crystal  case  theory  remark  minimum segregation energy over all sites, relative to an interstitial site in bulk W (negative if bound) [eV]
C at the Σ3 (112)[1-10] symmetric tilt grain boundary in bcc W  one solute atom per 0.74 nm²  DFT (r2SCAN)  this method missed its lab check  -1.70